Calculated properties

BLYP gives the (100) surface of HfMoN2 (space group Pnma) (13.6 Å film) a density of states N(E) averaged over approximately E_F ± 0.2 eV of 0.348 states/eV per atom.
DFT (r2SCAN) gives a 2D form of CoTe (space group P4/nmm) (2 layers) a WF of 4.20 eV.